With DD-PBE0 on HSE06 geometries, we obtain for the Ga(Al)–Ca(Al) pair in aluminum nitride (charge 0, spin 1/2, about C1 symmetry, nucleus: Ca with 5 N at 2.18 to 2.92 Å, part of the defect, 2.22 Å from the atom with the most spin) a CQ(⁴³Ca) of -3.97 MHz and a Voronoi atomic spin population ρ of 0.047 electrons.